Hf2OsRhP2 (No. 11), wavelength: 633, thickness: 10 | r²SCAN, for the best-conducting or the mean polarisation | energy of the lowest plasmon for the best-conducting or the mean polarisation: 22.22 eV
PdSn2 (No. 225), wavelength: 633, thickness: 10 | r²SCAN, for the best-conducting or the mean polarisation | energy of the lowest plasmon for the best-conducting or the mean polarisation: 13.35 eV